When the TlAlSiS4 (100) surface in P2, monoclinic (atoms: as cut) is calculated with r²SCAN, the semilocal ionisation energy is 3.51 eV and the semilocal electron affinity is 1.11 eV.
We ran r²SCAN on MgRhP in Pnma and found that its formation energy is -0.80 eV per atom.
When Ce:{Lu12}[Al8](Al12)O48 is calculated with GGA-PBEsol, the lattice constant of the host is 11.835 Å.
We ran r²SCAN on ZnPtF6 in R-3 and found that its electronic permittivity by r2SCAN is 3.02.